We ran DFT-HSE06 on a neutral missing Zr atom in Zr$_{2}$BiNaO$_{6}$ in C2/m, monoclinic (30 atoms per supercell) and found that its theoretical widest gap near the Fermi level is 2.574 eV and its theoretical gap between filled and empty levels is 2.574 eV.